Computed values

When chlorine at the site of an oxygen dangling bond backed by one Hf near the a-HfO<sub>2</sub>/ML WS<sub>2</sub> interface (within non-crystalline HfO<sub>2</sub>, 2.0 Å from interface no. 1) is calculated with HISS (remark: one site in one model; shallow levels aren't counted), the stable charge across the gap of monolayer WS2 is 0.00 e.